DFT results

crystal & symmetry & system & method & average DOS within approximately ±0.4 eV of the Fermi level [states/eV per atom] & net μ$_{spin}$ per cell [Bohr magnetons] & maximum site-projected spin moment [Bohr magnetons] & maximum absolute site-resolved orbital moment m$_{orb}$ [Bohr magnetons] \\
\hline
Co$_{3}$Si & P6$_{3}$/mmc, hexagonal & Al-for-Si substitution (Al$_{Si}$), 1 in 6 & PBEsol+SOC & 1.366 & 18.36 & 1.075 & 0.047 \\